First-principles data

compound & symmetry & expt. & method & E$_{f}$ [eV/atom] \\
\hline
NiAs-type CrS & P6$_{3}$/mmc, #194 & CrS (α): formation enthalpy -155.65 kJ/mol (298 K) & r2SCAN+rVV10 & -0.88 \\
Mg3 Ni4 O8 & R$\bar{3}$m, #166 & - & PBE+U & -1.81 \\
Hf1 Os1 Si1 & P$\bar{6}$2m, #189 & - & LDA & -0.87 \\
Cl6 Na3 Y1 & R$\bar{3}$, #148 & - & r2SCAN+rVV10 & -2.36 \\
stannite Cu$_{2}$MgSnSe$_{4}$ & - & - & HSEsol & -0.65 \\
Ba4 O12 Po3 Ti1 & R3, #146 & - & HSE06 & -2.11 \\
Au6 In1 Sm1 & Fm$\bar{3}$m, #225 & - & r²SCAN & -0.27 \\
Rh3 Si2 Y1 & Imma, #74 & - & r²SCAN & -1.13 \\